GaGe₂SbS₅, 2D sheet
functional: HSE06@PBE
remark: doubtful
ionisation energy: 5.1 eV